compound, functional, remark, "log10(k1/s⁻¹), forward step, T = 200 °C", "log10(k1/s⁻¹), forward step, T = 300 °C", "log10(k1/s⁻¹), forward step, T = 400 °C"
MoHI3(a) → MoI3(a) + H(a) on the Mo(110) facet, harmonic transition-state theory on optB88-vdW//rev-vdW-DF2, the same calculation in rev-vdW-DF2 missed its lab check on barriers, 9.9, 10.5, 10.9